Computed values

Compound, Space group, experiment, Theory, Remark, Result
B₂O₅Pb₂, #1, -, DFT (r2SCAN), -, dE_g/dP -40.8 meV/GPa; calculated band-gap deformation potential dE_g/d ln V 1.95 eV; calculated hydrostatic deformation potential of the lowest direct gap (dE/d ln V) 1.75 eV; hydrostatic bulk modulus 47.8 GPa
O₃SbSc, #15, -, DFT (r2SCAN), -, dE_g/dP -34.3 meV/GPa; calculated band-gap deformation potential dE_g/d ln V 2.39 eV; calculated hydrostatic deformation potential of the lowest direct gap (dE/d ln V) 2.42 eV; hydrostatic bulk modulus 69.7 GPa
MgNiO₇P₂, #2, -, r²SCAN+U, -, dE_g/dP 9.9 meV/GPa; calculated band-gap deformation potential dE_g/d ln V -1.13 eV; calculated hydrostatic deformation potential of the lowest direct gap (dE/d ln V) -1.16 eV; volume scaling exponent of the magnetic moment 0.03; hydrostatic bulk modulus 114 GPa
CeOs₄P₁₂ (cerium osmium phosphide), #204, "bulk modulus 150 GPa (filled skutterudite, LaFe4P12 type, x-ray diffraction)", DFT (r2SCAN), -, dE_g/dP 20.3 meV/GPa; calculated band-gap deformation potential dE_g/d ln V -3.81 eV; calculated hydrostatic deformation potential of the lowest direct gap (dE/d ln V) -2.52 eV; hydrostatic bulk modulus 188 GPa
AgBiZnF6, P-31c, -, DFT (r2SCAN), -, dE_g/dP -79.9 meV/GPa; calculated band-gap deformation potential dE_g/d ln V 2.71 eV; calculated hydrostatic deformation potential of the lowest direct gap (dE/d ln V) 2.71 eV; hydrostatic bulk modulus 33.9 GPa
Sr₁₁Cd₆Sb₁₂ (strontium cadmium antimonide), #12, -, r²SCAN+rVV10, -, dE_g/dP -36.5 meV/GPa; calculated band-gap deformation potential dE_g/d ln V 1.42 eV; calculated hydrostatic deformation potential of the lowest direct gap (dE/d ln V) 1.18 eV; hydrostatic bulk modulus 38.9 GPa
C₂H₈N₄O₄Se, #2, -, r²SCAN+rVV10, -, dE_g/dP -100 meV/GPa; calculated band-gap deformation potential dE_g/d ln V 1.68 eV; calculated hydrostatic deformation potential of the lowest direct gap (dE/d ln V) 0.84 eV; hydrostatic bulk modulus 16.8 GPa
cubic double perovskite CoFeLa₂O₆, -, -, r²SCAN+U, -, dE_g/dP 10.9 meV/GPa; calculated band-gap deformation potential dE_g/d ln V -2.24 eV; calculated hydrostatic deformation potential of the lowest direct gap (dE/d ln V) -2.26 eV; volume scaling exponent of the magnetic moment 0.08; hydrostatic bulk modulus 205 GPa
Na₃AgS₂ (sodium silver sulfide), #72, -, DFT (r2SCAN), -, dE_g/dP 69.7 meV/GPa; calculated band-gap deformation potential dE_g/d ln V -2.22 eV; calculated hydrostatic deformation potential of the lowest direct gap (dE/d ln V) -1.88 eV; hydrostatic bulk modulus 31.9 GPa
CuAu-ordered GaAlAs2, P-4m2, -, DFT (r2SCAN), -, dE_g/dP 44.1 meV/GPa; calculated band-gap deformation potential dE_g/d ln V -3.27 eV; calculated hydrostatic deformation potential of the lowest direct gap (dE/d ln V) -5.69 eV; hydrostatic bulk modulus 74.2 GPa
HoMnO3, Pnma, -, r²SCAN+U, 4f levels left out; 4f moments left out, dE_g/dP -24.1 meV/GPa; calculated band-gap deformation potential dE_g/d ln V 4.29 eV; calculated hydrostatic deformation potential of the lowest direct gap (dE/d ln V) 4.23 eV; volume scaling exponent of the magnetic moment 0.16; hydrostatic bulk modulus 178 GPa
Gd2GeO5, Pnma, -, DFT (r2SCAN), -, dE_g/dP 32.6 meV/GPa; calculated band-gap deformation potential dE_g/d ln V -4.73 eV; calculated hydrostatic deformation potential of the lowest direct gap (dE/d ln V) -4.65 eV; volume scaling exponent of the magnetic moment 0.02; hydrostatic bulk modulus 145 GPa
AsCdNaO₄, #62, -, DFT (r2SCAN), -, dE_g/dP 33.6 meV/GPa; calculated band-gap deformation potential dE_g/d ln V -2.71 eV; calculated hydrostatic deformation potential of the lowest direct gap (dE/d ln V) -2.71 eV; hydrostatic bulk modulus 80.5 GPa
Sr2FeCrAsO3, P4/nmm, -, DFT (r2SCAN), -, dE_g/dP -7.7 meV/GPa; calculated band-gap deformation potential dE_g/d ln V 0.73 eV; calculated hydrostatic deformation potential of the lowest direct gap (dE/d ln V) 2.07 eV; volume scaling exponent of the magnetic moment 0.38; hydrostatic bulk modulus 93.7 GPa
Cr₄F₁₁O, #1, -, r²SCAN+U, -, dE_g/dP -1.1 meV/GPa; calculated band-gap deformation potential dE_g/d ln V 0.05 eV; volume scaling exponent of the magnetic moment 0.06; hydrostatic bulk modulus 46.1 GPa
Gd2HfS5, Pnma, -, DFT (r2SCAN), -, dE_g/dP -16.4 meV/GPa; calculated band-gap deformation potential dE_g/d ln V 1.45 eV; calculated hydrostatic deformation potential of the lowest direct gap (dE/d ln V) 1.45 eV; volume scaling exponent of the magnetic moment 0.01; hydrostatic bulk modulus 88.0 GPa